Within GAM, a neutral Ba vacancy in BaNi2SnSb [P4/nmm] (30-atom cell, from the pure elements) (remark: doubtful: it includes the strain energy of another functional's geometry) is found to have a formation energy of 2.10 eV. Al6P5Sb [C2] was studied in r2SCAN+D3(BJ), where its E_f equals -0.61 eV atom⁻¹. Within SevenNet-l3i5 (machine-learned potential), Ir₂Cu₂S₅O [P1] is found to have an E_f of -0.23 eV atom⁻¹. A (110)-oriented surface of half-Heusler MnRhSb (10.6 Å thick) was studied in HSE06, where its work function φ equals 4.39 eV. The (110) surface of MgYPd2 [P4/mmm] (9.5 Å film) was studied in r2SCAN+D3(BJ), where its electronic DOS in a window of about ±0.2 eV centered on the Fermi energy equals 0.385 states/eV per atom. Within AM05, oxygen incorporated on the nitrogen sublattice (O_N) (next to 2 Ti and 4 Zr) in ordered Zr₀.₇₅Ti₀.₂₅N [C2/m] (x_O = 6.25%) is found to have an electronic DOS in a window of about ±0.4 eV centered on the Fermi energy of 0.372 states/eV per atom. A (010) film of CaPb2Te3 (about 10 Å thick) was studied in WC, where its CBM depth below vacuum equals 3.48 eV. Within PBEsol, antimony incorporated on the tin sublattice (Sb_Sn) (site 2 of 3) in ordered Sn₀.₅Ge₀.₅ [P1̄] (1 out of 12) is found to have a substitution energy of 0.42 eV.